SG4 run on intermetallic ScHfPd6 [P4/mmm, no. 123], Au at the Pd position (AuPd) (next to 4 Hf and 8 Pd), substitution level 1/24 (remark: doubtful: the average over energy may be far from the value at the Fermi level itself, and can even change the other way) finished: electronic DOS in a window of about ±0.4 eV centered on the Fermi energy = 0.258 states/eV per atom
rev-vdW-DF2 run on intermetallic MoAl5 [R-3c, no. 167], Cd at the Mo position (CdMo), substitution level 1/8 finished: electronic DOS in a window of about ±0.4 eV centered on the Fermi energy = 0.329 states/eV per atom
r2SCAN+rVV10 run on LaNiO3 (lanthanum nickel oxide) [R-3c, no. 167], Be at the Ni position (BeNi), with 12.5% beryllium finished: electronic DOS in a window of about ±0.4 eV centered on the Fermi energy = 0.072 states/eV per atom, spin polarisation near the Fermi level = 77.98 %, net μ_spin per cell = 6 μB, largest local magnetic moment (spin contribution) = 1.335 μB
MS-B86bl run on Zr2Pd3Te10 (zirconium palladium telluride) [P-1, no. 2], neutral Pd antisite on the Te site (PdTe) (site 1 of 5), 30 atoms/cell finished: electronic DOS in a window of about ±0.4 eV centered on the Fermi energy = 0.421 states/eV per atom
PBEsol run on CaFeIrP2 (calcium iron iridium phosphide) [I-4m2, no. 119], neutral missing Ir atom (VIr), 25 atoms/cell finished: electronic DOS in a window of about ±0.4 eV centered on the Fermi energy = 0.485 states/eV per atom
PBEsol run on intermetallic CsIn3 [F222, no. 22], neutral missing Cs atom (VCs) (16-fold site), 24 atoms/cell finished: electronic DOS in a window of about ±0.4 eV centered on the Fermi energy = 0.255 states/eV per atom
r2SCAN+rVV10 run on MgRh4Zn2Ge (magnesium rhodium zinc germanide) [P4/mmm, no. 123], Ga at the Zn position (GaZn) (site 2 of 2), substitution level 1/8 finished: electronic DOS in a window of about ±0.4 eV centered on the Fermi energy = 0.275 states/eV per atom
r2SCAN+rVV10 run on intermetallic Hf5Co4Pd [P4/mmm, no. 123], neutral Pd antisite on the Hf site (PdHf) (site 1 of 3), 40 atoms/cell finished: electronic DOS in a window of about ±0.4 eV centered on the Fermi energy = 0.606 states/eV per atom, spin polarisation near the Fermi level = 19.47 %, largest local magnetic moment (spin contribution) = 1.456 μB